Calculated properties

β-Al0.25In0.5Ga1.25O3–β-(InxGa1−x)2O3 (x = 0.125) heterointerface on β-Al0.25In0.5Ga1.25O3(001) | a dielectric-dependent hybrid + SOC (remark: this method failed a lab check: barrier for holes) | VBO (β-Al0.25In0.5Ga1.25O3 relative to β-In0.25Ga1.75O3): 0.115 eV